Calculated properties

A neutral Ta-on-Hf antisite (site 2 of 2) in Hf3TaSe8 [P-3m1] (36-atom cell) was studied in r2SCAN+D3(BJ), where its density of electronic states g(E) within roughly 0.4 eV on either side of the Fermi level equals 0.317 states/eV per atom.

Within SCAN+rVV10, the (001) surface of MoAl2 [Cmcm] (11.0 Å film) is found to have a work function of 4.4 eV.

a trigonal BiIn$_3$Au$_3$Sb$_2$(11-20) slab [P3m1, #156] (film thickness 9.3 Å) was studied in MS-B86bl, where its calculated energy band gap equals 0.0 eV.

Within DFT (r2SCAN), Pt2PdAl [Fmmm] is found to have a unit-cell edge length a of 7.653 angstrom, a unit-cell parameter b of 7.705 angstrom and a c lattice constant of 7.957 angstrom.

A S-for-I substitution (site 2 of 3) in orthorhombic Ti$_2$BrI$_5$ [Amm2, #38] (1/20 substitution) was studied in r2SCAN+D3(BJ) (remark: doubtful: the cells may differ in a second way, such as a distortion that only some of them made, so their differences needn't come from the stated change), where its unit-cell edge length a equals 6.407 angstrom and its volumetric strain based on volume per atom equals -2.685 %.

Within hybrid DFT (HSE06), monoclinic ScLuY$_2$S$_6$ [C2/m, #12] is found to have a calculated energy band gap of 1.5 eV.

Within mBEEF, a tetragonal Cu$_4$NiRh(110) slab [P4/mmm, #123] (film thickness 3.6 Å) is found to have a spin polarisation in the vicinity of the Fermi level of -25.47 % and a highest spin magnetic moment among all atomic sites of 1.074 Bohr magnetons.

Within BEEF-vdW, a Se-for-I substitution (5-fold site) in orthorhombic CaCsI$_3$ [Cmcm, #63] (1/18 substitution) is found to have a calculated largest energy gap near the Fermi level of 2.918 eV and a calculated HOMO-LUMO energy gap ΔE$_{HL}$ of 0.643 eV.

Within DFT (PBEsol), monoclinic ZnMg$_4$S$_4$Te [Cm, #8] is found to have an electron effective mass of 0.22 m₀.

Experimentally, InSbSe3 (α, orthorhombic) has a band gap of 1.1 eV. trigonal InSbSe$_3$ [P3m1, #156] was studied in HSE06+D3, where its calculated energy band gap equals 0.9 eV.

tetragonal NiY$_2$N$_2$ [I4/mmm, #139] was studied in MACE-MPA-0 (machine-learned potential), where its Voigt–Reuss–Hill shear modulus equals 81.03 GPa, its Hill-averaged Young's modulus equals 205.3 GPa, its C$_{11}$ equals 278.0 GPa, its C$_{12}$ equals 87.81 GPa, its C$_{13}$ equals 76.25 GPa and its C$_{33}$ equals 284.3 GPa.

An Ag-for-Cu substitution in orthorhombic In$_4$CuIr [Fmmm, #69] (1/4 substitution) was studied in DFT-LDA, where its density of electronic states g(E) within roughly 0.4 eV on either side of the Fermi level equals 0.509 states/eV per atom.

A sheet of RuSe2 [C2/m] (2 layers) was studied in HSE06+D3(BJ) (remark: doubtful: this k-mesh is coarse for a metal), where its electron affinity χ equals 4.5 eV.

a rhombohedral Pt$_3$Rh(11-20) slab [R-3m, #166] (film thickness 12.4 Å) was studied in BEEF-vdW, where its work function equals 5.4 eV.

Within HISS, monoclinic Al$_3$GaIn$_3$N$_7$ [Cm, #8] is found to have a calculated largest energy gap near the Fermi level of 2.884 eV and a calculated HOMO-LUMO energy gap ΔE$_{HL}$ of 2.884 eV.

Within DFT (PBEsol), a tetragonal PdNbHf(100) slab [P4/nmm, #129] (film thickness 8.5 Å) is found to have a work function of 3.8 eV.

Within DFT (r2SCAN), the (010) surface of InAlPSb [Cc] (4.2 Å film) is found to have a calculated E$_g$ (direct) of 2.009 eV.

monoclinic In$_2$Pd$_5$FeMg$_6$ [C2/m, #12] (middle one of the dopant pairs) was studied in PET-OMat-S (machine-learned potential), where its energy of the pair relative to the two isolated defects equals 0.067 eV.

Within DFT (r2SCAN), a neutral H interstitial in Ca8PdAu5 [I-4] (28-atom cell, from the pure elements) is found to have a formation energy E$_f$ of -0.3 eV.

Within hybrid DFT (HSE06), a neutral Pb-on-Cd antisite defect in monoclinic PbCdK$_2$O$_4$ [P2/m, #10] (pure-element reservoirs, 32-atom supercell) (remark: doubtful: it includes the strain energy of another functional's geometry) is found to have a formation energy E$_f$ of 1.0 eV.

trigonal RhIrLaO$_6$ [P312, #149] was studied in DFT (PBEsol) (remark: not the ground state), where its total magnetic moment per atom equals 0.3 μ_B/atom.

A (11-20) film of KIrS2 (about 11 Å thick (on the ordered crystal's own axes)) was studied in optPBE-vdW, where its electron affinity χ equals 3.1 eV.

A slab model of the (0001) surface of Hg$_3$Eu (t ≈ 8 Å, outermost Eu atoms replaced with Y) was studied in hybrid DFT (HSE06), where its total magnetic moment per atom equals 0.8 μ_B/atom.

Within HISS, cubic Pt$_7$Sc [Fm-3m, #225] is found to have a density of electronic states g(E) within roughly 0.4 eV on either side of the Fermi level of 0.680 states/eV per atom.